Simulation summary

Formula; Case; Method; Remark; C_Q(¹¹⁵In) [MHz]
amorphous InGaZnO4 with a low mass density of 5.53 g cm⁻³; In atom (bonded to 6 O at 2.12 to 2.22 Å), defect-free quenched configuration #6; LAK on r²SCAN geometries; "such values missed their lab check, which had only other elements; a learned potential made the glass"; 140